Calculated properties

1. α-cristobalite SiO2(101) slab terminated by 4.9 single Si–OH groups per nm² of surface, etch step (*O)2SiF2 + MeOH(g) → (*O)SiF2(OCH3) + *OH (MeOH breaking the Si-O back bond; once the site has reacted with 1 HF), 1.63 nm² cell: r²SCAN+rVV10 theoretical gap between the highest occupied and lowest unoccupied levels of the thin slab before reaction, including surface states 6.62 eV, theoretical E_gap (thin slab, incl. surface states, TS) 6.58 eV, theoretical gap between the highest occupied and lowest unoccupied levels of the thin slab with adsorbed products, including surface states 6.51 eV
2. Si(111) with each surface Si atom capped by one hydrogen atom, reaction Si-H* + AlMe3 → Si-AlMe2* + CH4 (ligand exchange on a hydrogen-ended surface), 1.15 nm² cell: HSE06-D3(BJ)//r²SCAN+rVV10 (remark: its k-points omit Γ, so the gap may be too wide) theoretical gap between the highest occupied and lowest unoccupied levels of the unreacted thin slab (surface states included) 1.85 eV, top of the slab's occupied states referenced to vacuum before the step -5.27 eV, slab LUMO energy relative to vacuum before the reaction step -3.42 eV, theoretical energy gap of the thin slab including surface states at the reaction's saddle point 1.86 eV, theoretical thin-slab band gap including surface states after the reaction and removal of any gaseous product 1.85 eV, position of the slab's highest filled level on the vacuum scale following the reaction and release of any volatile product -5.05 eV